DFT results

r2SCAN+rVV10 predicts that the etch step (*O)3Si(OCH3) + HF(g) + NH3(g) → (*O)2SiF(OCH3) + *OH + NH3(g) (HF breaking the Si-O back bond, with NH3 as the proton's relay) on α-cristobalite SiO2(101) with 4.9 OCH3 per nm² (1.63 nm² cell) (remark: not checked against measurements) has a pre-reaction coadsorption energy of the two molecules (negative values indicate binding) of -1.18 eV, a reaction energy from separated reactants to separated products of 0.27 eV, a reaction energy ΔE at the most favourable site found (isolated reactants to isolated products) of -0.48 eV and a reaction energy ΔE_r (free reactants to adsorbed products, desorption excluded) of -0.34 eV.